First-principles data

Formula, Symmetry, Case, Functional, Remark, Result
zinc-blende gallium phosphide, -, "Clᵢ, in the lowest-lying minimum on its diffusion path", r2SCAN meta-GGA, a rival form or path lies close; not checked against measurements, "trace of the relaxation volume tensor for q = -1, E_F at the VBM 25.9 Å³; relaxation volume (charge state -1, electron reservoir at the CBM) 29.0 Å³"
m-hafnia, -, "Ba_{Hf}–Sn_{Hf} pair, global-minimum configuration found for each charge state", r2SCAN meta-GGA, not checked against measurements, "trace of the relaxation volume tensor for q = -2, E_F at the VBM 22.4 Å³; relaxation volume (charge state -2, electron reservoir at the CBM) 20.7 Å³; dE_f/dε_∥ ((001) biaxial strain, tension positive, charge state -2, E_F = E_VBM) -392 meV/%; strain derivative of the defect formation energy under uniaxial tension along [100], charge state -2, Fermi level at the VBM -208 meV/%"
low quartz (silica), -, "Ge_{Si}–Oᵢ pair, global-minimum configuration found for each charge state", HSE06 hybrid DFT, not checked against measurements, "Ω_rel at q = 0 17.1 Å³; slope of the defect formation energy versus biaxial strain in the (001) plane (tensile positive) for charge state 0 -38 meV/%; dE_f/dε for uniaxial stress ∥ [100] (ε > 0 in tension, q = 0, min. over orientations) -23 meV/%; maximum ∂E_form/∂ε over orientations, uniaxial tension along [100] with lateral relaxation, charge state 0 -15 meV/%"
beta-gallium(III) oxide, C2/m, "Ge_{Ga}–N_{O} pair, global-minimum configuration found for each charge state", HSE06 hybrid DFT, not checked against measurements, "Ω_rel at q = 0 0.9 Å³; slope of the defect formation energy versus biaxial strain in the (001) plane (tensile positive) for charge state 0 -26 meV/%; dE_f/dε (uniaxial stress ∥ [100], tensile ε > 0, q = 0) -26 meV/%"
θ-aluminum oxide, -, "Hf_{Al}–Si_{Al} pair, global-minimum configuration found for each charge state", r2SCAN meta-GGA, not checked against measurements, "Ω_rel at q = 0 13.0 Å³; slope of the defect formation energy versus biaxial strain in the (001) plane (tensile positive) for charge state 0 -102 meV/%; dE_f/dε (uniaxial stress ∥ [100], tensile ε > 0, q = 0) 46 meV/%"
rutile tin dioxide, -, "Pt_{Sn}, global-minimum configuration found for each charge state", r2SCAN meta-GGA, not checked against measurements, "trace of the relaxation volume tensor for q = +1, E_F at the VBM -4.4 Å³; relaxation volume (charge state +1, electron reservoir at the CBM) 4.2 Å³"
α-germanium, -, "N_{Ge}–Si_{Ge} pair, global-minimum configuration found for each charge state", HSE06 hybrid DFT, -, "trace of the relaxation volume tensor for q = -1, E_F at the VBM -24.8 Å³; relaxation volume (charge state -1, electron reservoir at the CBM) -33.0 Å³; lowest (most negative or least positive) strain derivative of the formation energy among defect orientations, (001) biaxial tension, charge state -1, Fermi level at the valence band maximum 128 meV/%; max. slope of formation energy vs. (001) biaxial tensile strain across orientational variants of the defect, q = -1, E_F = VBM 154 meV/%; lowest slope of formation energy vs. tensile strain among defect orientations, uniaxial stress along [110], charge -1, Fermi level at the valence band maximum -9 meV/%; formation energy change per unit tensile strain under [110] uniaxial stress, highest value over orientations, q = -1, E_F at the valence band maximum 143 meV/%"
HfZrO₄ (HZO), Pc, "F_{O}–Ti_{Hf} pair, ordered alloy, lowest-energy configuration for each charge state", HSE06 hybrid DFT, not checked against measurements, "trace of the relaxation volume tensor for q = +1, E_F at the VBM -3.5 Å³; relaxation volume (charge state +1, electron reservoir at the CBM) -1.8 Å³; dE_f/dε_∥ ((001) biaxial strain, tension positive, charge state +1, E_F = E_VBM) 60 meV/%; strain derivative of the defect formation energy under uniaxial tension along [100], charge state +1, Fermi level at the VBM -20 meV/%"
w-aluminum nitride, -, "Hf_{Al}–Sc_{Al} pair, global-minimum configuration found for each charge state", HSE06 hybrid DFT, not checked against measurements, "trace of the relaxation volume tensor for q = -1, E_F at the VBM 17.0 Å³; relaxation volume (charge state -1, electron reservoir at the CBM) 10.0 Å³; dE_f/dε_∥ ((001) biaxial strain, tension positive, charge state -1, E_F = E_VBM) -587 meV/%; lowest slope of formation energy vs. tensile strain among defect orientations, uniaxial stress along [100], charge -1, Fermi level at the valence band maximum -211 meV/%; formation energy change per unit tensile strain under [100] uniaxial stress, highest value over orientations, q = -1, E_F at the valence band maximum -207 meV/%"